compound, case, functional, remark, result
"1,3-dimethylimidazol-2-ylidene adsorbed on amorphous SiO2 with 4.1 F per nm²", "coverage 0.69 per nm², intact", r²SCAN+rVV10, "one small patch, and a learned potential made the glass; the surface is metastable, as it has a lower form", deformation energy of the surface 2.18 eV; E_def(adsorbate) 0.12 eV; interaction energy of the deformed adsorbate and surface -3.87 eV; dispersion component of the adsorption energy from the nonlocal correlation functional -0.50 eV
"EtOH adsorbed on hydroxylated α-Al2O3(0001), with 15.3 bridging OH per nm²", "coverage 0.73 per nm², intact", r²SCAN+rVV10, -, deformation energy of the surface 0.08 eV; E_def(adsorbate) 0.04 eV; interaction energy of the deformed adsorbate and surface -0.90 eV; dispersion component of the adsorption energy from the nonlocal correlation functional -0.20 eV
MeSH adsorbed on bare Rh(111), "coverage 1.01 per nm², intact", r²SCAN+rVV10, "at best metastable, as a reacted form is lower in r2SCAN+rVV10", deformation energy of the surface 0.16 eV; E_def(adsorbate) 0.02 eV; interaction energy of the deformed adsorbate and surface -1.85 eV; dispersion component of the adsorption energy from the nonlocal correlation functional -0.35 eV; ΔZPE of adsorption 0.05 eV; highest adsorbate harmonic frequency 3146 cm⁻¹
clean p(2×2) Si(100) with tilted (buckled) surface dimers and adsorbed SiH3Cl, "coverage 0.85 per nm², intact", r²SCAN+rVV10, "at best metastable, as a reacted form is lower in r2SCAN+rVV10", deformation energy of the surface 0.06 eV; E_def(adsorbate) 0.04 eV; interaction energy of the deformed adsorbate and surface -0.58 eV; dispersion component of the adsorption energy from the nonlocal correlation functional -0.22 eV; ΔZPE of adsorption 0.02 eV; highest adsorbate harmonic frequency 2283 cm⁻¹
SiCl4 adsorbed on bare Co(0001), "coverage 1.19 per nm², intact", r²SCAN+rVV10, "at best metastable, as a reacted form is lower in r2SCAN+rVV10", deformation energy of the surface 0.01 eV; E_def(adsorbate) 0.00 eV; interaction energy of the deformed adsorbate and surface -0.55 eV; dispersion component of the adsorption energy from the nonlocal correlation functional -0.42 eV; ΔZPE of adsorption 0.00 eV; highest adsorbate harmonic frequency 616 cm⁻¹
SF4 adsorbed on the clean Ru(0001) surface, "coverage 0.99 per nm², intact", r²SCAN+rVV10, "at best metastable, as a reacted form is lower in r2SCAN+rVV10", deformation energy of the surface 0.07 eV; E_def(adsorbate) 1.05 eV; interaction energy of the deformed adsorbate and surface -2.80 eV; dispersion component of the adsorption energy from the nonlocal correlation functional -0.42 eV; ΔZPE of adsorption -0.03 eV; highest adsorbate harmonic frequency 675 cm⁻¹
SF4 adsorbed on the clean Mo(110) surface, "coverage 0.89 per nm², intact", r²SCAN+rVV10, "at best metastable, as a reacted form is lower in r2SCAN+rVV10", deformation energy of the surface 0.04 eV; E_def(adsorbate) 0.12 eV; interaction energy of the deformed adsorbate and surface -0.56 eV; dispersion component of the adsorption energy from the nonlocal correlation functional -0.25 eV; ΔZPE of adsorption 0.00 eV; highest adsorbate harmonic frequency 822 cm⁻¹
freestanding WS2 monolayer with adsorbed CH4, "coverage 0.72 per nm², intact", r²SCAN+rVV10, -, deformation energy of the surface 0.00 eV; E_def(adsorbate) 0.00 eV; interaction energy of the deformed adsorbate and surface -0.12 eV; dispersion component of the adsorption energy from the nonlocal correlation functional -0.09 eV; ΔZPE of adsorption 0.02 eV; highest adsorbate harmonic frequency 3145 cm⁻¹
Si0.5Ge0.5(100)-(2×1) with Cl-capped dimers (one Cl per dimer atom) and adsorbed H2, "coverage 0.82 per nm², intact", r²SCAN+rVV10, one random arrangement of the alloy, deformation energy of the surface 0.00 eV; E_def(adsorbate) 0.00 eV; interaction energy of the deformed adsorbate and surface -0.04 eV; dispersion component of the adsorption energy from the nonlocal correlation functional -0.03 eV; ΔZPE of adsorption 0.03 eV; highest adsorbate harmonic frequency 4408 cm⁻¹
"bis(N,N'-diisopropylacetamidinato)iron adsorbed on bare Cu(111)", "coverage 0.67 per nm², intact", r²SCAN+rVV10, "partly dissociated, with a bond stretched by over 18%", deformation energy of the surface 0.27 eV; E_def(adsorbate) 3.01 eV; interaction energy of the deformed adsorbate and surface -5.35 eV; dispersion component of the adsorption energy from the nonlocal correlation functional -1.65 eV
TMA/In0.5Ga0.5As(110) (clean surface), "coverage 0.69 per nm², intact", r²SCAN+rVV10, the alloy is an ordered stand-in, deformation energy of the surface 0.58 eV; E_def(adsorbate) 2.38 eV; interaction energy of the deformed adsorbate and surface -4.24 eV; dispersion component of the adsorption energy from the nonlocal correlation functional -0.36 eV
"HF/NiSi(010), clean surface, Pnma setting (b shortest)", "coverage 0.89 per nm², intact", r²SCAN+rVV10, "the thin slab distorts; the surface is metastable, as it has a lower form; at best metastable, as a reacted form is lower in r2SCAN+rVV10", deformation energy of the surface 0.02 eV; E_def(adsorbate) 0.02 eV; interaction energy of the deformed adsorbate and surface -0.40 eV; dispersion component of the adsorption energy from the nonlocal correlation functional -0.09 eV; ΔZPE of adsorption 0.04 eV; highest adsorbate harmonic frequency 3527 cm⁻¹